Simulation summary

Q: What does GGA-PBEsol give for B$_{4}$N$_{3}$As in P3m1?
A: The lattice constant a is 2.702 Å, the lattice constant c is 9.440 Å, the density is 4.456 g/cm³ and the mean distance to the nearest neighbour is 1.617 Å.

Q: What does GGA-PBE give for PdAgCuBi in P3m1 (remark: doubtful: it includes the strain energy of another functional's geometry)?
A: The energy of formation is 0.2 eV/atom.